Computed values

| Compound | Space group | Method | Net moment [μB per atom] |
|---|---|---|---|
| iron nickel boride (FeNiB) | #46 | PW91 | 0.65 |